DFT results

Crystal, Space group, System, Method, Remark, E_vac − E_VBM [eV]
delafossite CuInO2, R-3m, (01-12) surface, r2SCAN+U, -, 5.3
ZnTbKTe3, Cmcm, (010) surface, r2SCAN+rVV10, 4f levels left out, 3.5
CrLiSi2O6 pyroxene, C2/c, (110) surface, r2SCAN+U, -, 6.3
BaYCuSe3, Cmcm, (130) surface, r²SCAN, -, 4.1
NbI3Cl, C2/m, (11-1) surface, r2SCAN+rVV10, -, 6.5
In6Si2O7, P-3, (10-10) surface, r²SCAN, -, 4.4
In2ZnSeS3, P2/m, (001) surface, r²SCAN, -, 6.5